{"formula": "a C dangling bond (backed by three Si) near the interface of SiO2 on 4H-SiC(11-20)", "case": "0.9 Å into the 4H-SiC from interface 1", "xc": "TASK", "remark": "one site in one model; the same calculation in HSE06 failed its lab check", "(0/-1) charge transition level above the VBM of 4H-SiC [eV]": 1.46}